Computed values

| formula | space group | system | method | remark | result |
|---|---|---|---|---|---|
| amorphous Ga-Zn oxide (Ga:Zn = 1:2) | - | Zn atom (neighbours O at 1.86, 1.92 and 1.95 Å; nearest metal Zn at 2.73 Å; 2.51 Å from the defect) at an O vacancy (charge +2; the missing O was bonded to 4 Zn; nearest metals Zn at 2.1 Å, Zn at 2.4 Å, Zn at 2.5 Å, Zn at 2.9 Å and Ga at 3.0 Å) | r2SCAN | such values missed their lab check; a learned potential made the glass; includes a lasting rearrangement of the glass | ⁶⁷Zn quadrupole coupling constant (C_Q) 47.5 MHz; quadrupolar asymmetry 0.44 |
| TiI2_ad → TiI_ad + I_ad on Al-terminated γ-TiAl (110) | - | - | harmonic transition-state theory on rev-vdW-DF2 | this method missed its lab check on barriers | log₁₀ of the forward rate constant kf (s⁻¹) at 200 °C 4.9; log₁₀ of the forward rate constant kf (s⁻¹) at 300 °C 6.2; log₁₀ of the forward rate constant kf (s⁻¹) at 400 °C 7.1; log10 kb (s⁻¹ per site, unit coverages) at 300 °C 11.6 |
| CH3NCH2* on Ni/Si-terminated NiSi(111) | - | - | rev-vdW-DF2 | this method missed its lab check | adsorption energy ΔE_ads (exothermic negative) -2.44 eV; formation energy relative to CH4(g), NH3(g) and H2(g) 0.67 eV |
| glassy Al2SiO5 | - | reaction Al-O + HF → Al-F + H-O of one molecule with one Al-O bond, at one 1.72 Å bond picked for a low transition state, with the attacked Al bonded to 4 O, and the leaving O to 1 Si and 1 Al at an angle of 156° to the bond | r2SCAN+rVV10 | this method missed its lab check on reaction energies; a learned potential made the glass; other bonds change too; the search is unsure in glasses with a metal; the molecule splits at another bond first; the attacked bond doesn't fully break | ΔGr (T = 25 °C, pi = 1 bar for every gas) -1.01 eV; ΔGr (T = 400 °C, pi = 1 bar for every gas) -0.39 eV; ΔGr (T = 900 °C, pi = 1 bar for every gas) 0.40 eV |
| O vacancy occupied by a single H atom in amorphous In-Ga-Zn-O (In:Ga:Zn = 2:1:1) | - | 22 sampled sites that can trap electrons, Fermi level at the conduction band minimum | HSE06 (relaxed in HSE06) | a learned potential made the glass; not checked against measurements | fraction of sites with stable charge state +1 100 % |
| cubic Cu | No. 225 | isolated 1.86 nm thick (111) slab, 9 atomic layers, with 9 F atoms/nm² adsorbed in an ordered layer on the top face | r2SCAN | not checked against measurements | E_ads per F atom (vs. ½ F2, negative = exothermic, ZPE excluded) -2.95 eV |
| Si | - | C interstitial paired with the O interstitial, charge 0, Cs symmetry, local vibrational mode: the 2nd highest of 5 | PBEsol at r2SCAN's lattice | - | ω_harm (64-site cell, 1 k-point) 824 cm-1 |
| amorphous InGaZnO4 generated with a cooling rate of 270 K/ps | - | O atom (bonded to 3 In; 3.34 Å from the defect) at an O vacancy (charge 0; the missing O was bonded to 3 In and 1 Ga; nearest metals In at 1.5 Å, In at 2.1 Å, In at 2.4 Å, Ga at 2.8 Å and In at 3.7 Å) | HSE06 on r2SCAN geometries | such values missed their lab check; a learned potential made the glass | nuclear quadrupole coupling constant C_Q of ¹⁷O 4.73 MHz |
| gaseous Mo(CO)(N2) | - | name: carbonyl(dinitrogen)molybdenum | PBE0-D3(BJ)//ωB97X-D3(BJ) | a ground state's spin is unsure | first vertical ionization energy 6.76 eV |
| clean (0001) facet of Ru | - | reaction [C11H19O2]* + Ru(EtCp)2 → EtCp* + [C11H19O2]Ru(EtCp)* (Ru(EtCp)2 = bis(ethylcyclopentadienyl)ruthenium) at a full inhibitor layer of 2,2,6,6-tetramethyl-3,5-heptanedione (enol) (bound by Hthd → C11H19O2* + ½ H2; 1.9 per nm²), 1.57 nm² cell, gas at 10 Pa | transition-state theory on r2SCAN+rVV10 | not checked against measurements; from a constrained structure, not a true saddle; the final products' energy is unknown; with estimated vibrations | log10 of the net rate per site in s⁻¹ at 150 °C, ignoring competing reactions -68.3; log10 of the net rate per site in s⁻¹ at 250 °C, ignoring competing reactions -55.6; log10 of the net rate per site in s⁻¹ at 350 °C, ignoring competing reactions -46.9 |
| orthorhombic HfO2(100) on amorphous SiO2 | - | O atom (bonded to 4 Hf at 2.09 to 2.26 Å; 5.3 Å into the orthorhombic HfO2 from the interface) in a stack | r2SCAN ΔSCF on HSE06 geometries | atoms' shifts narrowly missed their lab check; one small model of the interface | O 1s CLS (ref. mean BE inside o-HfO2) 0.26 eV |
| wurtzite BeO | No. 186 | Zn-for-Be substitution | r2SCAN with HSE06 band edges | - | ZPL position for hole capture by a center of charge -2 8.37 eV; E_rel (h⁺ capture at q = -2) 1.86 eV; average phonon energy for hole capture in charge state -2 84 meV; lower limit of the Huang-Rhys parameter for hole capture at q = -2 22.1; classical NMP hole-capture barrier (initial charge state -2) 5.71 eV; emission linewidth at 300 K for hole capture by the -2 charge state 0.97 eV |
| H at an interstitial site near the interface between (001)-oriented silicon and its SiO2 overlayer in model 2 | - | 0.1 Å into the Si from interface 2, bonded to 2 Si at charge +1, bonded to 1 Si at charge -1, Fermi level at the VBM of Si, against H2 molecules | r2SCAN | one site in one model; not checked against measurements | E^f (q = 0) 0.83 eV; E^f (q = -1) 1.75 eV |
| the gas-phase ion-pair formation e⁻ + AlCpCl → AlCl⁺ + Cp⁻ + e⁻ | - | - | PBE0-D3(BJ)//ωB97X-D3(BJ) | not checked against measurements | 0 K thermochemical limit for the reaction 9.15 eV |
| clean TiN(100) surface | - | reaction [Cl]* + Ru(EtCp)2 → EtCp* + [Cl]Ru(EtCp) (Ru(EtCp)2 = bis(ethylcyclopentadienyl)ruthenium) at a full inhibitor layer of dichlorodimethylsilane (bound by SiMe2Cl2 → SiC2H6Cl* + Cl*; 1.7 per nm²), 1.78 nm² cell, gas at 10 Pa | transition-state theory on r2SCAN+rVV10 | not checked against measurements; no saddle was found; the products lie above the transition state; with estimated vibrations | lg of the reactive collision probability at the surface at 250 °C -31.7 |
| a-Al2O3/1L-MoS2 heterostructure | - | Mo atom (bonded to 6 S at 2.39 Å; 3.1 Å into the monolayer MoS2 from the interface) in a stack | HSE06 ΔSCF on HSE06+D3(BJ) geometries | atoms' shifts narrowly missed their lab check; one small model of the interface | core-level Mo 3d binding-energy shift (relative to the mean line inside the monolayer MoS2) 0.01 eV |